DFT results

O diffusion along the Σ5 (210)[001] symmetric tilt grain boundary in fcc Ag / r²SCAN (remark: this method missed its lab check) / migration barrier of the interstitial O (along [001]): 0.22 eV / migration barrier of the interstitial O (along [1-20]): 0.30 eV
O diffusion along the Σ11 (332)[1-10] symmetric tilt grain boundary in bcc Mo / r²SCAN (remark: this method missed its lab check) / migration barrier of the interstitial O (along [1-10]): 1.91 eV / migration barrier of the interstitial O (along [11-3]): 1.29 eV
oxygen diffusion along the Σ5 (310)[001] symmetric tilt grain boundary in fcc iridium / GGA-PBEsol (remark: the same calculation in r2SCAN missed its lab check) / migration barrier of the interstitial O (along [001]): 1.39 eV / migration barrier of the interstitial O (along [1-30]): 0.92 eV